Calculated properties

Experiment gives Zn3P2 (P42/nmc) a formation enthalpy of -159 kJ/mol (298 K, relative to white phosphorus). DFT-PBE predicts that cubic Zn3P2 in Ia-3 has an enthalpy of formation of -0.18 eV per atom.

DFT-PBEsol gives monoclinic Pd4GeSi3 in Pm an enthalpy of formation of -0.60 eV per atom.

PET-OMAD-S (machine-learned potential) predicts that trigonal Sc2TaNbN4 in P3m1 (P3m1-ordered, unlike-pair fraction 30%) has an enthalpy of formation of -1.79 eV per atom.

SevenNet-0 (machine-learned potential) predicts that monoclinic Ta2N2PI in Pc (remark: doubtful: it includes the strain energy of another functional's geometry) has an enthalpy of formation of -0.63 eV per atom.

In experiments on MoN (phase not stated), the formation enthalpy is -17 kcal/mol. PBE+SOC predicts that B1-MoN in Fm-3m has an enthalpy of formation of 0.00 eV per atom.

PET-MAD-S 1.6 (machine-learned potential) predicts that Tl2ClBr in Amm2 has an enthalpy of formation of -1.14 eV per atom.

PET-OMAD-S (machine-learned potential) predicts that NaLiCl2 in Amm2 has an enthalpy of formation of -1.77 eV per atom.

SevenNet-0 (machine-learned potential) predicts that Cs4TlVP4 in I222 has an enthalpy of formation of -0.36 eV per atom.

DFT-r2SCAN gives orthorhombic Ta2TiSi6 in C222 (remark: doubtful: it includes the strain energy of another functional's geometry) an enthalpy of formation of -0.49 eV per atom.

PET-OMAD-S (machine-learned potential) predicts that Al3B5Sb8 in P3m1 (remark: doubtful: it includes the strain energy of another functional's geometry) has an enthalpy of formation of 0.42 eV per atom.

DFT (LDA) gives TiRuO4 in P21/c (remark: doubtful: it includes the strain energy of another functional's geometry) an enthalpy of formation of -2.38 eV per atom.

DFT-PBE predicts that orthorhombic CoIrAl2 in Pmma (remark: doubtful: it includes the strain energy of another functional's geometry) has an enthalpy of formation of -0.56 eV per atom.